When MnFeIr2Co2In2 [P-4m2] (P-4m2 order with 100% unlike pairs) is calculated with r²SCAN, the lattice constant a is 4.353 Å, the lattice constant c is 6.157 Å, the density is 12.00 g/cm³ and the mean distance to the nearest neighbour is 2.655 Å.
We ran r²SCAN on Ni3CuAl4 [#47] and found that its density is 6.022 g/cm³, its mean distance to the nearest neighbour is 2.475 Å, its lattice constant a is 2.884 Å, its lattice constant b is 4.073 Å, its lattice constant c is 8.160 Å and its mean distance from the Ni site to its 14 nearest neighbours is 2.658 Å.
We ran r²SCAN on ZnHg2SSe2 [P3m1] (at 6 GPa) and found that its change in volume is -6.628 %.
When ScBiO4 [#65] is calculated with vdW-DF3-opt1, the bulk modulus is 158 GPa.
When Sr3Y2Cu2O5Se2 [#139] (at the lattice parameters of Sr3Sc2Cu2O5Se2) is calculated with r²SCAN, the mean electron effective mass is 0.30 m_e.
When CaMgSn2P4 [#82] is calculated with PET-MAD-S 1.6+D3(BJ) (machine-learned potential), the lowest optical phonon at the zone centre (negative if imaginary) is 89.64 cm⁻¹.
When C11b Zr2Pd is calculated with WC, the density of states within about 0.2 eV of the Fermi level is 0.714 states/eV per atom and the mean Fermi velocity is 4.101 10⁵ m/s.
When MnCoNi14 [#38] (-1.2% uniaxial strain parallel to [010]) is calculated with GGA-PBEsol, the density of states within about 0.4 eV of the Fermi level is 1.455 states/eV per atom, the spin polarisation near the Fermi level is -49.55 %, the largest spin moment on one atom is 2.907 μB, the energy relative to the unstrained cell is 1.453 meV/atom and the uniaxial stress, positive in tension is -3.846 GPa.
We ran SevenNet-0 (machine-learned potential) on Hf4BN3 [#221] and found that its shear modulus (Hill average) is 124.5 GPa, its Young's modulus (Hill average) is 325.6 GPa, its elastic constant C11 is 540.0 GPa, its elastic constant C12 is 152.8 GPa, its elastic constant C44 is 91.96 GPa and its Poisson's ratio (Hill average) is 0.307.
In experiments on unstrained PdTe (kotulskite, nickeline type, P63/mmc), the density is 9.18 g/cm³. When PdTe [Fm-3m] (+1.5% biaxial strain in the (001) plane) is calculated with r²SCAN, the density is 8.790 g/cm³, the mean distance to the nearest neighbour is 2.766 Å, the shortest distance from Pd to its first shell of neighbours is 2.766 Å, the longest distance from Pd to its first shell of neighbours is 2.827 Å and the strain normal to the (001) plane is -0.703 %.
When FeCo4Zn [#12] is calculated with GGA-PBEsol, the volume is 11 Å³/atom.
We ran r²SCAN on bismuth niobate (BiNbO4) [#36] (-0.75% biaxial strain parallel to (001)) and found that its mean electron effective mass is 0.86 m_e.